First-principles data

r2SCAN+rVV10 gives a single Cu adatom on Mo(110) with Ag in a quarter of its top layer (remark: not checked against measurements; the added element's arrangement is assumed) a hopping diffusion barrier in the easiest direction of 0.591 eV and a barrier for exchange with a surface atom of 0.526 eV.
r2SCAN+rVV10 gives a single ruthenium adatom on Cu(111) whose surface layer is a quarter Pb (remark: not checked against measurements; the adatom is metastable, as it's lower once it enters or rearranges the surface; functionals disagree on its spin; the added element's arrangement is assumed) a hopping diffusion barrier in the easiest direction of 0.738 eV and a barrier for exchange with a surface atom of 1.150 eV.
GGA-PBEsol predicts that a lone Ru adatom on an Bi-doped Ru(0001) surface (1/4 of top-layer sites substituted) (remark: not checked against measurements; the search for paths was incomplete; a lower route may have been missed; the clean slab's structure differs between functionals; the added element's arrangement is assumed) has a hopping diffusion barrier in the easiest direction of 1.027 eV and a barrier for exchange with a surface atom of 0.775 eV.